First-principles data

HSE06 hybrid DFT predicts that Be(Si) in 4H-silicon carbide (P63mc, no. 186) (4H polytype, charge 0, spin 1, on the hexagonal site of Si, about Cs symmetry, nucleus: C with 4 Si at 1.89 to 1.91 Å, 3.01 Å from the atom with the most spin, mean of 2 alike) has an isotropic ¹³C hyperfine coupling constant of 4.85 MHz, a b(¹³C) (where A∥ = a + 2b) of 3.55 MHz, a spin-up minus spin-down electron count in the atom's Voronoi cell of 0.064 electrons, a s-orbital spin population in the atom's PAW sphere of 0.003 electrons and a Np↑ − Np↓ in the atom's PAW sphere of 0.039 electrons.

ωB97X-D3(BJ) gives gaseous Co(acac)(CO) (name: (acetylacetonato)(carbonyl)cobalt) a shortest distance from the central cobalt atom to a ligand oxygen atom of 1.909 Å, a maximum centre-to-ligand Co–O distance of 2.010 Å, a cobalt–carbon distance (centre to ligand) of 1.811 Å, a smallest C–Co–O valence angle of 103 °, a widest angle at cobalt between Co–C and Co–O bonds of 163 ° and an O–Co–O angle of 95 °.

RPBE//rev-vdW-DF2 gives adsorbed SiH2I2 on NiSi(111) (mixed Ni/Si termination, CH2CHCH2 precoverage 1.7 nm⁻²) (A = 1.16 nm²) (remark: the same calculation in rev-vdW-DF2 missed its lab check on clean surfaces; an adsorbed state may be short-lived; it may split as it lands) an adsorption energy E_ads (negative = bound) of 0.33 eV.

DD-PBE0 on HSE06 geometries gives the Ti(Mg)–Al(Mg) complex in B1 magnesium oxide (charge +1, spin 1, about C2v symmetry, nucleus: Al with 6 O at 1.95 to 1.97 Å, part of the defect, 3.0 Å from the atom with the most spin) a ²⁷Al quadrupolar coupling constant of 0.91 MHz and a spin-up minus spin-down electron count in the atom's Voronoi cell of 0.004 electrons.

PBE0-D3(BJ)/SMD//B3LYP-D4 with no outer waters gives the aqueous conversion of [Sn(C5H7O2)(OH)(H2O)] (distorted seesaw, singlet, ligand bound by 2 carbonyl O) to [Sn(C5H7O2)(OH)] (trigonal pyramidal, singlet, ligand bound by 2 carbonyl O) (balanced by liquid water; ligand, in any protonation state: acetylacetonate) (remark: not checked against measurements) a standard free energy change ΔG° at 25 °C of -10.9 kJ/mol.

ωB97M-V/C-PCM//B3LYP-D4 gives HF2⁻-mediated Si–N bond breaking in the SiF3-N(SiH3)2 cluster model of silicon nitride in water (microsolvated with 1 extra H2O, 1 mol·L⁻¹ etchant, associative (via adduct)) (remark: this method missed its lab check; with so few waters the barrier may be far off; ωB97M-V's Si-N barriers are far below those from measured etch rates) a free energy of activation ΔG_act (25 °C, max. rise from reactants or any prior minimum) of 47.8 kJ/mol and a log10 of the pseudo-first-order Eyring rate constant per bond in s⁻¹ at 25 °C and 1 mol/L etchant of 4.4.

HSE06 on r²SCAN geometries gives an O atom (bonded to 3 Ga; 3.05 Å from the defect) at an O vacancy (charge 0; the missing O was bonded to 3 Ga; nearest metals Ga at 1.6 Å, Ga at 1.6 Å, Ga at 2.7 Å, Ga at 3.1 Å and Ga at 3.6 Å) in a-Ga2O3 (remark: such values missed their lab check; a learned potential made the glass) a ¹⁷O quadrupolar coupling constant C_Q of 6.41 MHz.

RPBE on r²SCAN geometries predicts that an La atom occupying an Ti site in amorphous Ti35Al15N50 (sample mean, one value per site) (remark: not checked against measurements; a learned potential made the glass; only 1 site gave a value; sites were chosen for an easy hop of the host's atom) has a binding energy of the solute–V_Ti pair at neighbouring sites (positive = bound) of 1.71 eV and an Em (hop into adjacent Ti vacancy) of 0.43 eV.

DFT-LDA gives a bilayer of SnSSe (Se-Sn-S from the bottom) on GaSe midway between AbbA BcA and AbbA CaB stacking (stacking written from the bottom layer up, anion sites capitalized, lattice mismatch fully accommodated by strain) (remark: not checked against measurements) an E_rel vs. AbbA BcA stacking of 18.32 meV per unit cell, an interlayer distance between facing atomic planes of 3.154 Å and an electrostatic potential offset between vacuum plateaus (top minus bottom) of -358.8 mV.

HSE06 ΔSCF on r²SCAN geometries predicts that Be on Al's site next to O on As's site in zinc-blende AlAs (F-43m) (charge 0, atom: Al with 1 O at 1.92 Å and 3 As at 2.46 to 2.52 Å, 1.9 Å from the defect) (remark: such values missed their lab check, which had only other elements; one k-point can split like atoms by about 0.3 eV) has an Al 2p core-level shift relative to the perfect crystal of 0.96 eV.

r²SCAN+rVV10 gives a surface Co atom (bonded to H and 9 Co; level with the adsorbate-free surface's top heavy atom; one of 2 alike) beside the adsorbed product of the step OMe* → H2C=O* + H* (earlier: OMe is adsorbed alone) on bare Co(0001) (coverage 1.19 per nm²) (remark: the product may have lower forms) a length of the Co–H bond of 1.76 Å, a smallest bond length d(Co–Co) of 2.39 Å and a longest Co–Co bond length of 2.52 Å.

a collision-limit estimate on CCSD(T)//PBE0-D3(BJ) gives the gas-phase reaction [AlMe2Et]2 → 2 AlMe2Et (remark: not checked against measurements) a log₁₀ of the upper-bound high-pressure-limit rate coefficient in s⁻¹ at 200 °C of 12.1.

RPBE on rescaled rev-vdW-DF2 geometries gives inward diffusion of O at the Mo/Si-terminated tetragonal MoSi2(110) surface (1.9 O atoms/nm², from its most stable site on the surface to that up to 2.15 Å deep) (remark: not checked against measurements) an overall energy barrier without zero-point correction of 2.45 eV.

DD-PBE0 predicts that one F atom replacing one O atom in amorphous In-Ga-Zn oxide (In:Ga:Zn atomic ratio 2:1:2) (fourfold O site in the pristine host, with Ga at 1.90 Å and Zn at 2.05, 2.05 and 2.05 Å) (remark: a learned potential made the glass; not checked against measurements; one site in one model) has a Fermi level, counted upwards from the conduction band minimum, at which the ion takes two electrons and parts into a neutral O vacancy and a distant ion (charge +1) of 0.56 eV.

r²SCAN+rVV10 gives antipolar orthorhombic (Pbca) Hf0.5Zr0.5O2 with Al on 12.5% of the cation sites and compensating vacancies on 3.12% of the O sites (clamped to the polar phase's (111) plane at 0% biaxial strain, in its own lowest orientation, one quasi-random Hf14Zr14Al4O62 cell) (remark: not checked against measurements; the polar phase is strongly distorted; a more distorted form of the stress-free polar phase is lower) a ΔE vs. polar Pca21 film of 1.5 meV per formula unit.

r²SCAN with a full core hole predicts that an O atom (neighbours In at 2.16 Å (which has 6 O), In at 2.16 Å (5 O), In at 2.18 Å (5 O), In at 2.24 Å (6 O)) in amorphous InGaZnO_x (In/Ga/Zn molar ratio 3/2/1) (pristine structure from quench run 7, 1 eV line broadening, absolute energy scale set by the measured peak of ZnO) (remark: such values missed their lab check; a learned potential made the glass) has an O K-edge absorption onset at a cross section of 0.25 Mb of 531.91 eV, an intensity-weighted mean energy of the O K-edge absorption (528–548 eV) of 537.89 eV, an O K-edge XAS peak position (1st of 2 peaks) of 533.5 eV and an O K-edge NEXAFS peak energy (2nd peak out of 2) of 537.4 eV.

ωB97X-D3(BJ) gives gaseous ZrH(iPr)3 (name: hydridotriisopropylzirconium) a net Hirshfeld charge on the Zr atom of 0.49 e, a Hirshfeld (stockholder) charge of the terminal H directly attached to the central Zr of -0.21 e, a least positive Hirshfeld charge on one isopropyl ligand of -0.11 e and a most positive Hirshfeld charge on one isopropyl ligand of -0.07 e.

HSE06 hybrid DFT gives the Va(O)–La(Zr) complex in monoclinic zirconia (lowest formation energy configuration for each q) (remark: not checked against measurements) a V_rel (q = 0) of 7.8 Å^3.

r²SCAN+rVV10 on rescaled rev-vdW-DF2 geometries gives C out-diffusion at the Ru(10-11) surface (1.5 C atoms/nm², from the most stable subsurface site within 2.15 Å of the surface to the most stable surface site) (remark: the same calculation in rev-vdW-DF2 missed its lab check) an overall energy barrier without zero-point correction of 0.00 eV.

HSE06 on r²SCAN+rVV10 geometries gives wz-AlN:Zn,Ti with 16.7% Zn and 16.7% Ti as percentages of all cation sites (Al32Zn8Ti8N48 SQS (one configuration), (0001) film strained biaxially by 0%, homogeneous +P to -P or reverse switching through the layered hexagonal structure) (remark: not checked against measurements) an activation barrier for ferroelectric switching of 331.9 meV per formula unit.

RPBE//rev-vdW-DF2 predicts that Al(C2H5)3 adsorbed on Br-precovered (5.7 nm⁻²) Al-terminated Al3Ta(110) (A = 1.4 nm²) (remark: the same calculation in rev-vdW-DF2 missed its lab check on clean surfaces; an adsorbed state may be short-lived; it may split as it lands; it binds differently on the clean surface) has a shift in adsorption energy vs. the clean surface (positive if weaker) of 0.34 eV.

DD-r²SCAN predicts that Pt on Si's site next to interstitial C in diamond cubic Si (Fd-3m) (net spin 0 μB at charge 0 and 1 μB at charge -1, in a metastable form at charge 0) (remark: the same atoms are lower as another defect; a lower electronic state was found; such values missed their lab check) has a vertical emission energy for radiative electron capture at charge state 0 of 0.40 eV, an optical ionization energy (vertical) for electron detrapping from charge -1 of 1.05 eV, a vertical photoluminescence energy for hole capture at charge -1 of 0.10 eV and a vertical photoionization energy for hole emission from charge state 0 of 0.75 eV.

r²SCAN+rVV10 gives an N atom (in H3N2Ni; bonded to H, N and Ni; accepting an H bond from O) of the adsorbed product of the step O-Ni(acac)* + N2H4 → O-Ni(NHNH2)* + Hacac (earlier: Ni(acac)2 binds at O-H and loses acac as Hacac) on α-cristobalite SiO2(101) surface with 4.9 single silanol groups per nm² (adsorbed at a surface density of 0.61 × 10¹⁴ per cm²) (remark: the product may have lower forms) a length of the N–H bond of 1.02 Å, a N-N bond distance of 1.41 Å, a length of the N–Ni bond of 1.81 Å, an accepted H-bond length (H···acceptor, O donor) of 1.68 Å and a vertical distance above the highest heavy atom of the adsorbate-free surface of 1.8 Å.

ωB97M-V/SMD//B3LYP-D4 gives the reaction SiF3-OZr(OH)3 + H2O assisted by H3PO4 (aqueous Si–O cleavage, Zr silicate cluster model) (associative attack at 1 molar etchant, with 3 more water molecules included explicitly) (remark: this method missed its lab check; the change with temperature is unreliable; the metal has fewer neighbors than in many solids, so may react far more easily than its film; the metal may hold too few waters; forms with a further bridge, which can be much lower, were left out) an overall free-energy barrier ΔG‡ (80 °C, largest climb from the reactants or any earlier minimum, even an off-pathway one) of 43.0 kJ/mol, a log10 of the pseudo-first-order Eyring rate constant per bond in s⁻¹ at 80 °C and 1 mol/L etchant of 6.5, an overall free-energy barrier ΔG‡ (160 °C, largest climb from the reactants or any earlier minimum, even an off-pathway one) of 43.6 kJ/mol and a log10 of the pseudo-first-order Eyring rate constant per bond in s⁻¹ at 160 °C and 1 mol/L etchant of 7.7.